First-principles data

Hf4FeCu3 [Pmmm], Pd substituting for Cu (next to 4 Cu, 2 Fe and 8 Hf), 1 in 12 | DFT (r2SCAN) | ΔV/V (per-atom volumes): 0.700 %
trigonal CrSe$_{4}$Ta$_{2}$Te$_{2}$ [P3m1], indium-on-tantalum substitution ($\mathrm{In_{Ta}}$) (site 1 of 2), on 1 of 8 sublattice sites | rVV10 (remark: doubtful) | ΔV/V (per-atom volumes): 4.348 %